GFN1-xTB (tight binding) predicts that ordered GaP0.8Sb0.2 (space group Cm, no. 8) has a lowest zone-center optical phonon frequency (negative if imaginary) of 43.33 cm-1.
DFT (PBEsol) gives WPd4 (space group I4/m) a lowest zone-center optical phonon frequency (negative if imaginary) of 128.8 cm-1.
DFT (r2SCAN) gives Al5PBi2Sb2 (space group R3m, no. 160) a lowest zone-center optical phonon frequency (negative if imaginary) of 30.88 cm-1.
DFT (r2SCAN) predicts that Sc2InAl2N5 (space group C2/m, no. 12) (+2% equibiaxial strain in (001), other strain components zero) has a lowest zone-center optical phonon frequency (negative if imaginary) of -98.56 cm-1, a mean high-frequency relative permittivity of 7.160 and an orientationally averaged refractive index in the long-wavelength limit of 2.676.
EAM (force field) gives ZrTiAg (space group I4mm, no. 107) (-1% strain applied along the [100] axis) a lowest zone-center optical phonon frequency (negative if imaginary) of 106.8 cm-1.
DFT (r2SCAN) gives Hf2ZrIr6Pt3 (space group C2/m, no. 12) (+0.75% biaxial strain parallel to (001)) a lowest zone-center optical phonon frequency (negative if imaginary) of 87.37 cm-1.
DFT (r2SCAN) predicts that monoclinic AlNbO4 (+2% equibiaxial strain in (001), other strain components zero) has a lowest zone-center optical phonon frequency (negative if imaginary) of 113.7 cm-1, a mean high-frequency relative permittivity of 3.911 and an orientationally averaged refractive index in the long-wavelength limit of 1.978.
DFT (PBEsol) predicts that Ga3AlAs2Sb2 (space group R3m) (-1% uniaxial strain along [1-100]) has a lowest zone-center optical phonon frequency (negative if imaginary) of 37.90 cm-1.
DFT (PBEsol) gives La2PtNiN (space group P4/mmm, no. 123) a lowest zone-center optical phonon frequency (negative if imaginary) of 24.72 cm-1.
DFT (r2SCAN) gives NbAl (space group Fd-3m, no. 227) a lowest zone-center optical phonon frequency (negative if imaginary) of 203.0 cm-1.
PET-OMat-S (machine-learned potential) gives Na4AgI5 (space group Immm) a lowest zone-center optical phonon frequency (negative if imaginary) of -32.28 cm-1.
MACE-MPA-0 (machine-learned potential) predicts that KNa2PO3S (space group Cm, no. 8) has a lowest zone-center optical phonon frequency (negative if imaginary) of 77.75 cm-1.
DFT-LDA predicts that CdSn2As2 (space group R-3m, no. 166) (applied [11-20]–[1-100] shear of +1.5%) has a lowest zone-center optical phonon frequency (negative if imaginary) of 62.05 cm-1.
hybrid DFT (HSE06) predicts that KTaAs2 (space group I-42d, no. 122) (+1.6% equibiaxial strain in (001), other strain components zero) has a lowest zone-center optical phonon frequency (negative if imaginary) of 23.19 cm-1.
CHGNet 0.3.0 (machine-learned potential) gives Fe2P2O7 (space group C2/m, no. 12) (remark: doubtful: it relaxed to a cell whose proportions differ from the given one's by over 8%) a lowest zone-center optical phonon frequency (negative if imaginary) of 94.82 cm-1.
hybrid DFT (HSE06) gives Sr3Ga2SnSi (space group Imm2, no. 44) (applied [001]–[100] shear of +2.25%) a lowest zone-center optical phonon frequency (negative if imaginary) of 58.10 cm-1.